tetragonal Al1 Ge1 Zr4 [I422, #97] by LDA -> density of states within about 0.2 eV of the Fermi level 0.778 states/eV per atom
trigonal As2 In3 N1 [P3m1, #156] by HSE -> density of states within about 0.2 eV of the Fermi level 0.089 states/eV per atom
Zr2Si [I4/mcm], +1.6% biaxial strain in the (001) plane, other dimensions held by r²SCAN -> density of states within about 0.2 eV of the Fermi level 0.442 states/eV per atom, energy relative to the unstrained cell 9.572 meV/atom, mean in-plane stress, positive in tension 4.782 GPa
TaNb2RuN4 [P3m1] by r²SCAN -> density of states within about 0.2 eV of the Fermi level 0.478 states/eV per atom
trigonal Mo1 N1 V1 [P3m1, #156] by LDA -> density of states within about 0.2 eV of the Fermi level 0.676 states/eV per atom, mean Fermi velocity 4.785 10⁵ m/s
lonsdaleite-type Sn, under biaxial strain of -1.5% in the (0001) plane by WC -> density of states within about 0.2 eV of the Fermi level 0.044 states/eV per atom, energy relative to the unstrained cell 4.923 meV/atom, mean in-plane stress, positive in tension -1.501 GPa
cubic Au1 Mo1 Zr2 [Fm-3m, #225] by BLYP+SOC -> density of states within about 0.2 eV of the Fermi level 0.827 states/eV per atom
V4PtZn [P4/mmm] by HSE -> density of states within about 0.2 eV of the Fermi level 0.630 states/eV per atom, elastic constant C11 448.8 GPa, elastic constant C12 73.50 GPa, elastic constant C13 109.4 GPa, elastic constant C33 325.6 GPa, elastic constant C44 68.03 GPa